First-principles data

At the r2SCAN level, the RhPt(101̄0) surface (space group R3̄m, rhombohedral) (film 5.5 angstroms in thickness) shows a vacuum work function of 5.2 eV.
According to PBEsol, Ge_Si in Zn₂SnSiO₆ (space group P2₁/c, monoclinic) (1 out of 4) has a substitution energy E_sub of 2.9 eV.
At the PBE+D3(BJ) level, Ta_W[0] (next to 6 Se) in TaW₃S₄Se₄ (space group P3m1, trigonal) (periodic cell with 36 atoms) (remark: doubtful) shows a mean density of states in a window of roughly ±0.4 eV centred on EF of 0.282 states/eV per atom.
At the LDA level, V_Ta[0] in TiTaAl₆ (space group P4/mmm, tetragonal) (periodic cell with 32 atoms) shows a mean density of states in a window of roughly ±0.4 eV centred on EF of 0.326 states/eV per atom.
According to PBEsol, the CoAg₂Cu(010) surface (space group C2/m, monoclinic) (film 8.0 angstroms in thickness) has an E_surf of 1.3 J/m².
According to r²SCAN+D3(BJ), the LiMg₂(0001) surface (space group P6₃/mmc, hexagonal) (film 7.6 angstroms in thickness) (remark: doubtful) has a mean density of states in a window of roughly ±0.2 eV centred on EF of 0.483 states/eV per atom.
At the r2SCAN level, RuCoPtNi (space group P4mm) (remark: doubtful) shows a net magnetization of 0.3 μ_B/atom.
At the r2SCAN level, N_C (site 4 of 5) in SiC (space group P3m1, trigonal) (dopant: N, 5%) (remark: doubtful) shows a net spin magnetic moment per cell of 0.126 Bohr magnetons and a maximum site-projected spin moment of 0.006 Bohr magnetons.